{"compound": "a single Nb adatom on Co(0001)", "method": "transition-state theory on r2SCAN+rVV10 with RPBE's prefactor", "remark": "this method missed its lab check on barriers", "surface-diffusion hop rate per path, lowest-barrier direction, 25 °C [s⁻¹]": 1.1e+09, "surface-diffusion hop rate per path, lowest-barrier direction, 100 °C [s⁻¹]": 5.4e+09, "surface-diffusion hop rate per path, lowest-barrier direction, 250 °C [s⁻¹]": 3.2e+10, "surface-diffusion hop rate per path, lowest-barrier direction, 400 °C [s⁻¹]": 8.5e+10}
{"compound": "single Ru atom adsorbed on Ti(0001) at a biaxial strain of −3%", "method": "transition-state theory on RPBE with PBEsol's prefactor", "remark": "not checked against measurements; probably depends on the cell's size; the clean slab's structure differs between functionals", "surface-diffusion hop rate per path, lowest-barrier direction, 25 °C [s⁻¹]": 5.7e+07, "surface-diffusion hop rate per path, lowest-barrier direction, 100 °C [s⁻¹]": 4.8e+08, "surface-diffusion hop rate per path, lowest-barrier direction, 250 °C [s⁻¹]": 5.5e+09, "surface-diffusion hop rate per path, lowest-barrier direction, 400 °C [s⁻¹]": 2.1e+10}
{"compound": "single W atom adsorbed on Ta(110) at a biaxial strain of −1.5%", "method": "transition-state theory on r2SCAN+rVV10", "remark": "not checked against measurements", "surface-diffusion hop rate per path, lowest-barrier direction, 25 °C [s⁻¹]": 0.92, "surface-diffusion hop rate per path, lowest-barrier direction, 100 °C [s⁻¹]": 280, "surface-diffusion hop rate per path, lowest-barrier direction, 250 °C [s⁻¹]": 190000, "surface-diffusion hop rate per path, lowest-barrier direction, 400 °C [s⁻¹]": 7.2e+06}
{"compound": "adsorbed W monomer on fully Cl-capped Si(111) (one Cl per topmost Si)", "method": "transition-state theory on r2SCAN+rVV10", "remark": "this method missed its lab check on barriers; may depend on the cell and k-mesh; assumes that the spin changes freely along the path", "surface-diffusion hop rate per path, lowest-barrier direction, 25 °C [s⁻¹]": 1.4e-21, "surface-diffusion hop rate per path, lowest-barrier direction, 100 °C [s⁻¹]": 7.7e-15, "surface-diffusion hop rate per path, lowest-barrier direction, 250 °C [s⁻¹]": 3.8e-07, "surface-diffusion hop rate per path, lowest-barrier direction, 400 °C [s⁻¹]": 0.0069}
{"compound": "a single Si adatom on bare TiN(100)", "method": "transition-state theory on RPBE with r2SCAN+rVV10's prefactor", "remark": "the same calculation in r2SCAN+rVV10 missed its lab check on barriers", "surface-diffusion hop rate per path, lowest-barrier direction, 25 °C [s⁻¹]": 0.025, "surface-diffusion hop rate per path, lowest-barrier direction, 100 °C [s⁻¹]": 17, "surface-diffusion hop rate per path, lowest-barrier direction, 250 °C [s⁻¹]": 30000, "surface-diffusion hop rate per path, lowest-barrier direction, 400 °C [s⁻¹]": 1.9e+06}
{"compound": "single Mo adatom on one layer of pseudomorphic Co on Cu(100)", "method": "transition-state theory on r2SCAN+rVV10 with PBEsol's prefactor", "remark": "not checked against measurements; the adatom is metastable, as it's lower once it enters or rearranges the surface; the added element's arrangement is assumed", "surface-diffusion hop rate per path, lowest-barrier direction, 25 °C [s⁻¹]": 1500, "surface-diffusion hop rate per path, lowest-barrier direction, 100 °C [s⁻¹]": 100000, "surface-diffusion hop rate per path, lowest-barrier direction, 250 °C [s⁻¹]": 1.2e+07, "surface-diffusion hop rate per path, lowest-barrier direction, 400 °C [s⁻¹]": 1.8e+08}
{"compound": "Rh adatom on Ir(2 ML)/Rh(111), pseudomorphic", "method": "transition-state theory on PBEsol", "remark": "not checked against measurements; the added element's arrangement is assumed", "surface-diffusion hop rate per path, lowest-barrier direction, 25 °C [s⁻¹]": 5.2e+08, "surface-diffusion hop rate per path, lowest-barrier direction, 100 °C [s⁻¹]": 2.8e+09, "surface-diffusion hop rate per path, lowest-barrier direction, 250 °C [s⁻¹]": 1.9e+10, "surface-diffusion hop rate per path, lowest-barrier direction, 400 °C [s⁻¹]": 5.5e+10}
{"compound": "one adsorbed Cr atom on an Ir(111) substrate", "method": "transition-state theory on RPBE with r2SCAN+rVV10's prefactor", "remark": "the same calculation in r2SCAN+rVV10 missed its lab check on barriers", "surface-diffusion hop rate per path, lowest-barrier direction, 25 °C [s⁻¹]": 1.8e+09, "surface-diffusion hop rate per path, lowest-barrier direction, 100 °C [s⁻¹]": 7.8e+09, "surface-diffusion hop rate per path, lowest-barrier direction, 250 °C [s⁻¹]": 4e+10, "surface-diffusion hop rate per path, lowest-barrier direction, 400 °C [s⁻¹]": 1e+11}
{"compound": "single adatom of Cu on W(110) with one quarter of its top-layer sites taken by Pb", "method": "transition-state theory on r2SCAN+rVV10", "remark": "not checked against measurements; the added element's arrangement is assumed", "surface-diffusion hop rate per path, lowest-barrier direction, 25 °C [s⁻¹]": 0.0071, "surface-diffusion hop rate per path, lowest-barrier direction, 100 °C [s⁻¹]": 7.5, "surface-diffusion hop rate per path, lowest-barrier direction, 250 °C [s⁻¹]": 21000, "surface-diffusion hop rate per path, lowest-barrier direction, 400 °C [s⁻¹]": 1.7e+06}
{"compound": "single Cu adatom on one layer of pseudomorphic Al on Ru(0001)", "method": "transition-state theory on RPBE with r2SCAN+rVV10's prefactor", "remark": "not checked against measurements; the added element's arrangement is assumed; only a scale, as the barrier is under 3 kT", "surface-diffusion hop rate per path, lowest-barrier direction, 100 °C [s⁻¹]": 1.5e+11, "surface-diffusion hop rate per path, lowest-barrier direction, 250 °C [s⁻¹]": 3.3e+11, "surface-diffusion hop rate per path, lowest-barrier direction, 400 °C [s⁻¹]": 5.1e+11}
{"compound": "adsorbed Co monomer on clean NiSi(010) (Miller indices referred to the Pnma cell with shortest edge b)", "method": "transition-state theory on rev-vdW-DF2 with r2SCAN+rVV10's prefactor", "remark": "the same calculation in r2SCAN+rVV10 missed its lab check on barriers; functionals disagree on its spin; the thin slab distorts; the surface is metastable, as it has a lower form", "surface-diffusion hop rate per path, lowest-barrier direction, 25 °C [s⁻¹]": 9.3e-13, "surface-diffusion hop rate per path, lowest-barrier direction, 100 °C [s⁻¹]": 9.6e-08, "surface-diffusion hop rate per path, lowest-barrier direction, 250 °C [s⁻¹]": 0.050, "surface-diffusion hop rate per path, lowest-barrier direction, 400 °C [s⁻¹]": 74}
{"compound": "Mo monomer on bare RuAl(110)", "method": "transition-state theory on rev-vdW-DF2", "remark": "the same calculation in r2SCAN+rVV10 missed its lab check on barriers", "surface-diffusion hop rate per path, lowest-barrier direction, 25 °C [s⁻¹]": 2.6e-12, "surface-diffusion hop rate per path, lowest-barrier direction, 100 °C [s⁻¹]": 1.9e-07, "surface-diffusion hop rate per path, lowest-barrier direction, 250 °C [s⁻¹]": 0.065, "surface-diffusion hop rate per path, lowest-barrier direction, 400 °C [s⁻¹]": 76}
{"compound": "one adsorbed Ti atom on an Ag(111) substrate", "method": "transition-state theory on RPBE with r2SCAN+rVV10's prefactor", "remark": "the same calculation in r2SCAN+rVV10 missed its lab check on barriers; only a scale, as the barrier is under 3 kT", "surface-diffusion hop rate per path, lowest-barrier direction, 25 °C [s⁻¹]": 9.3e+11, "surface-diffusion hop rate per path, lowest-barrier direction, 100 °C [s⁻¹]": 1.1e+12, "surface-diffusion hop rate per path, lowest-barrier direction, 250 °C [s⁻¹]": 1.2e+12, "surface-diffusion hop rate per path, lowest-barrier direction, 400 °C [s⁻¹]": 1.3e+12}
{"compound": "In monomer on bare InAs(110)", "method": "transition-state theory on PBEsol with r2SCAN+rVV10's prefactor", "remark": "the same calculation in r2SCAN+rVV10 missed its lab check on barriers", "surface-diffusion hop rate per path, lowest-barrier direction, 25 °C [s⁻¹]": 2.3e+07, "surface-diffusion hop rate per path, lowest-barrier direction, 100 °C [s⁻¹]": 2.1e+08, "surface-diffusion hop rate per path, lowest-barrier direction, 250 °C [s⁻¹]": 2.6e+09, "surface-diffusion hop rate per path, lowest-barrier direction, 400 °C [s⁻¹]": 1e+10}
{"compound": "single Pb adatom supported on a MoS2 monolayer sheet", "method": "transition-state theory on PBEsol", "remark": "the same calculation in r2SCAN+rVV10 missed its lab check on barriers; the prefactor is assumed, and may be tenfold off; only a scale, as the barrier is under 3 kT", "surface-diffusion hop rate per path, lowest-barrier direction, 100 °C [s⁻¹]": 5.7e+11, "surface-diffusion hop rate per path, lowest-barrier direction, 250 °C [s⁻¹]": 1.7e+12, "surface-diffusion hop rate per path, lowest-barrier direction, 400 °C [s⁻¹]": 3.3e+12}
{"compound": "one adsorbed Fe atom on an Mo(110) substrate", "method": "transition-state theory on r2SCAN+rVV10", "remark": "this method missed its lab check on barriers", "surface-diffusion hop rate per path, lowest-barrier direction, 25 °C [s⁻¹]": 250000, "surface-diffusion hop rate per path, lowest-barrier direction, 100 °C [s⁻¹]": 6e+06, "surface-diffusion hop rate per path, lowest-barrier direction, 250 °C [s⁻¹]": 2.2e+08, "surface-diffusion hop rate per path, lowest-barrier direction, 400 °C [s⁻¹]": 1.7e+09}
{"compound": "a single Ru adatom on Au(111)", "method": "transition-state theory on PBEsol with r2SCAN+rVV10's prefactor", "remark": "the same calculation in r2SCAN+rVV10 missed its lab check on barriers; only a scale, as the barrier is under 3 kT", "surface-diffusion hop rate per path, lowest-barrier direction, 250 °C [s⁻¹]": 2.7e+11, "surface-diffusion hop rate per path, lowest-barrier direction, 400 °C [s⁻¹]": 4.4e+11}
{"compound": "one adsorbed Ag atom on an Pt(111) substrate", "method": "transition-state theory on PBEsol with r2SCAN+rVV10's prefactor", "remark": "the same calculation in r2SCAN+rVV10 missed its lab check on barriers; only a scale, as the barrier is under 3 kT", "surface-diffusion hop rate per path, lowest-barrier direction, 250 °C [s⁻¹]": 8.3e+10, "surface-diffusion hop rate per path, lowest-barrier direction, 400 °C [s⁻¹]": 1.6e+11}
{"compound": "a single In adatom on graphene", "method": "transition-state theory on r2SCAN+rVV10", "remark": "this method missed its lab check on barriers; the prefactor is assumed, and may be tenfold off; only a scale, as the barrier is under 3 kT", "surface-diffusion hop rate per path, lowest-barrier direction, 100 °C [s⁻¹]": 5.7e+11, "surface-diffusion hop rate per path, lowest-barrier direction, 250 °C [s⁻¹]": 1.7e+12, "surface-diffusion hop rate per path, lowest-barrier direction, 400 °C [s⁻¹]": 3.3e+12}
{"compound": "single Co adatom supported on a WS2 monolayer sheet", "method": "transition-state theory on PBEsol with r2SCAN+rVV10's prefactor", "remark": "the same calculation in r2SCAN+rVV10 missed its lab check on barriers", "surface-diffusion hop rate per path, lowest-barrier direction, 25 °C [s⁻¹]": 8.6e-05, "surface-diffusion hop rate per path, lowest-barrier direction, 100 °C [s⁻¹]": 0.20, "surface-diffusion hop rate per path, lowest-barrier direction, 250 °C [s⁻¹]": 1400, "surface-diffusion hop rate per path, lowest-barrier direction, 400 °C [s⁻¹]": 180000}
{"compound": "single Mo adatom on monolayer h-BN", "method": "transition-state theory on rev-vdW-DF2", "remark": "the same calculation in r2SCAN+rVV10 missed its lab check on barriers; the prefactor is assumed, and may be tenfold off; only a scale, as the barrier is under 3 kT", "surface-diffusion hop rate per path, lowest-barrier direction, 25 °C [s⁻¹]": 6e+12, "surface-diffusion hop rate per path, lowest-barrier direction, 100 °C [s⁻¹]": 7.5e+12, "surface-diffusion hop rate per path, lowest-barrier direction, 250 °C [s⁻¹]": 1.1e+13, "surface-diffusion hop rate per path, lowest-barrier direction, 400 °C [s⁻¹]": 1.4e+13}
{"compound": "single Cu adatom on 4H-SiC(0001), with one H on each top Si atom", "method": "transition-state theory on r2SCAN+rVV10", "remark": "this method missed its lab check on barriers; only a scale, as the barrier is under 3 kT", "surface-diffusion hop rate per path, lowest-barrier direction, 25 °C [s⁻¹]": 1.8e+11, "surface-diffusion hop rate per path, lowest-barrier direction, 100 °C [s⁻¹]": 2.7e+11, "surface-diffusion hop rate per path, lowest-barrier direction, 250 °C [s⁻¹]": 4.3e+11, "surface-diffusion hop rate per path, lowest-barrier direction, 400 °C [s⁻¹]": 5.5e+11}
{"compound": "a single Ag adatom on Ni(111)", "method": "transition-state theory on r2SCAN+rVV10 with RPBE's prefactor", "remark": "this method missed its lab check on barriers; only a scale, as the barrier is under 3 kT", "surface-diffusion hop rate per path, lowest-barrier direction, 25 °C [s⁻¹]": 1.1e+11, "surface-diffusion hop rate per path, lowest-barrier direction, 100 °C [s⁻¹]": 1.7e+11, "surface-diffusion hop rate per path, lowest-barrier direction, 250 °C [s⁻¹]": 2.9e+11, "surface-diffusion hop rate per path, lowest-barrier direction, 400 °C [s⁻¹]": 3.8e+11}